1. AlNb2MoW2 (C2/m): r2SCAN volume 16.3 Å³/atom
2. VGaO₃ (R3̄, #148): CHGNet 0.3.0 (machine-learned potential) lowest optical phonon at the zone centre (negative if imaginary) 131.1 cm⁻¹
3. BeSe (P4/nmm, #129), uniaxial [100] strain of +1%, laterally clamped: r²SCAN+D3(BJ) energy relative to the unstrained cell 0.745 meV/atom, uniaxial stress, positive in tension 1.280 GPa
4. Zn6S2TeSe3 (P1), +1.5% uniaxial strain along [001]: r2SCAN lattice constant a 6.882 Å, lattice constant b 6.914 Å, lattice constant c 7.021 Å, density 5.016 g/cm³, mean distance to the nearest neighbour 2.397 Å, shortest distance from Te to its first shell of neighbours 2.593 Å
5. CsCl-type LiPd (Pm3̄m, #221), ε_biax = +2% in the (111) plane: PBEsol lowest optical phonon at the zone centre (negative if imaginary) 365.7 cm⁻¹
6. RuZn₃ (Pmmm, #47): HSE06 calculated band gap 0.00 eV
7. V₂Fe (C2/c, #15), same cell size and shape as Mn₂Fe: PBEsol+SOC density of states within about 0.2 eV of the Fermi level 1.303 states/eV per atom
8. Si3CGe2 (I-4m2): MACE-MPA-0 (machine-learned potential) (remark: doubtful: it relaxed to a cell whose proportions differ from the given one's by over 8%) volume 17.1 Å³/atom
9. Zr₂Co₂NiIr (C2/m, #12): r2SCAN volume 14.3 Å³/atom
10. Ba₂SrSO₆ (Fm3̄m, #225), P = 3 GPa: PBEsol (remark: without LO-TO splitting) highest zone-center phonon frequency 764 cm-1
11. YAuO₂ (R3̄m, #166): LDA formation energy -2.48 eV/atom
12. ordered Mg₀.₂₅Cd₀.₂₅Zn₀.₅Te₀.₅S₀.₅ (P2, #3): r2SCAN density 4.643 g/cm³, mean distance to the nearest neighbour 2.490 Å, lattice constant a 5.937 Å, lattice constant b 5.872 Å, lattice constant c 6.020 Å, β of the conventional cell 90.09 °